DFT results

## vacancy-compensated Ba-doped HfO₂ in the antipolar Pbca structure, 6.25% Ba on cation sites, 3.12% V_O on O sites, coherent with the (001) plane of the polar phase at +2% biaxial strain, in its own most stable orientation, one SQS supercell (Hf₃₀Ba₂O₆₂)
DFT (r2SCAN) results
remark: not checked against measurements
min(a_pc, b_pc, c_pc): 4.959 angstrom
intermediate pseudocubic lattice parameter: 5.130 angstrom
longest pseudocubic axis: 5.401 angstrom

## t-phase Hf₀.₂₅Zr₀.₇₅O₂ (space group P42/nmc) with 6.25 cation% Ti, stress-free, Zr₂₃Hf₇Ti₂O₆₄ SQS supercell, one configuration
DFT (PBEsol) results
remark: not checked against measurements
min(a_pc, b_pc, c_pc): 5.055 angstrom
intermediate pseudocubic lattice parameter: 5.055 angstrom
longest pseudocubic axis: 5.183 angstrom

## antipolar orthorhombic (Pbca) ZrO2 with Ti on 12.5% of the cation sites, clamped to the polar phase's (001) plane at +2% biaxial strain, in its own lowest orientation, one quasi-random Zr28Ti4O64 cell
DFT (LDA) results
remark: not checked against measurements
min(a_pc, b_pc, c_pc): 4.862 angstrom
intermediate pseudocubic lattice parameter: 5.071 angstrom
longest pseudocubic axis: 5.289 angstrom

## nonpolar Pbcn phase of Hf₀.₅Zr₀.₅O₂ with 6.25% cation-site Al and 3.12% anion-site Cl substitution, stress-free, Hf₁₅Zr₁₅Al₂O₆₂Cl₂ SQS supercell, one configuration
r²SCAN+rVV10 results
remark: not checked against measurements
min(a_pc, b_pc, c_pc): 4.997 angstrom
intermediate pseudocubic lattice parameter: 5.161 angstrom
longest pseudocubic axis: 5.596 angstrom

## monoclinic (P21/c) Hf0.5Zr0.5O2 with Pr on 18.8% of the cation sites and compensating vacancies on 4.69% of the O sites, stress-free, one quasi-random Hf13Zr13Pr6O61 cell
DFT (PBEsol) results
remark: not checked against measurements; the monoclinic phase is strongly distorted
min(a_pc, b_pc, c_pc): 5.219 angstrom
intermediate pseudocubic lattice parameter: 5.254 angstrom
longest pseudocubic axis: 5.364 angstrom

## Pca2₁ HfO₂ with 6.25% Y on cation sites, compensated by vacancies on 1.56% of O sites, coherent with the (001) plane of the polar phase at +1% biaxial strain, in its own most stable orientation, one SQS supercell (Hf₃₀Y₂O₆₃)
DFT (LDA) results
remark: not checked against measurements
min(a_pc, b_pc, c_pc): 4.967 angstrom
intermediate pseudocubic lattice parameter: 5.042 angstrom
longest pseudocubic axis: 5.246 angstrom

## monoclinic (P21/c) HfO2 with Mg on 3.12% of the cation sites and W on 3.12% of the cation sites, stress-free, one quasi-random Hf30MgWO64 cell
DFT (PBEsol) results
remark: not checked against measurements
min(a_pc, b_pc, c_pc): 5.090 angstrom
intermediate pseudocubic lattice parameter: 5.165 angstrom
longest pseudocubic axis: 5.265 angstrom

## P21/c ZrO₂ with 12.5% of the cations replaced by La and 6.25% by Mo, stress-free, Zr₂₆La₄Mo₂O₆₄ SQS supercell, one configuration
r²SCAN+rVV10 results
remark: not checked against measurements; the monoclinic phase is strongly distorted
min(a_pc, b_pc, c_pc): 5.175 angstrom
intermediate pseudocubic lattice parameter: 5.215 angstrom
longest pseudocubic axis: 5.466 angstrom

## antipolar orthorhombic Pbca ZrO₂ with a cerium cation fraction of 12.5%, coherent with the (111) plane of the polar phase at +2% biaxial strain, in its own most stable orientation, one SQS supercell (Zr₂₈Ce₄O₆₄)
DFT (r2SCAN) results
remark: not checked against measurements
min(a_pc, b_pc, c_pc): 5.158 angstrom
intermediate pseudocubic lattice parameter: 5.191 angstrom
longest pseudocubic axis: 5.351 angstrom

## ZrO₂, o-phase, Pbca, antipolar, epitaxially strained to the (101) plane of the polar phase at +1% biaxial strain, in its own lowest-energy orientation
DFT (LDA) results
remark: not checked against measurements
min(a_pc, b_pc, c_pc): 5.005 angstrom
intermediate pseudocubic lattice parameter: 5.066 angstrom
longest pseudocubic axis: 5.228 angstrom

## polar orthorhombic (Pca21) Hf0.5Zr0.5O2, clamped to the polar phase's (011) plane at +2% biaxial strain, in its own lowest orientation, one quasi-random Hf16Zr16O64 cell
DFT (LDA) results
remark: not checked against measurements
min(a_pc, b_pc, c_pc): 5.000 angstrom
intermediate pseudocubic lattice parameter: 5.030 angstrom
longest pseudocubic axis: 5.302 angstrom

## ZrO₂ (polar orthorhombic, No. 29) doped with La and Nb on 6.25% and 6.25% of the cation sites respectively, coherent with the (001) plane of the polar phase at 0% biaxial strain, in its own most stable orientation, one SQS supercell (Zr₂₈La₂Nb₂O₆₄)
DFT (r2SCAN) results
remark: not checked against measurements
min(a_pc, b_pc, c_pc): 5.108 angstrom
intermediate pseudocubic lattice parameter: 5.132 angstrom
longest pseudocubic axis: 5.312 angstrom